## ordered K0.5Li0.5AuS(0 1 0) slab (space group Amm2, orthorhombic), 14.7 Å film
DFT-PBE results
remark: doubtful: the cells may differ in a second way, such as a distortion that only some of them made, so their differences needn't come from the stated change
ionization potential: 4.64 eV

## copper tin oxide (CuSn3O4) (space group Pmm2, orthorhombic), two-dimensional structure, 1 layer
PBE+D3(BJ) results
DOS near E_F (about ±0.2 eV): 0.097 states/eV per atom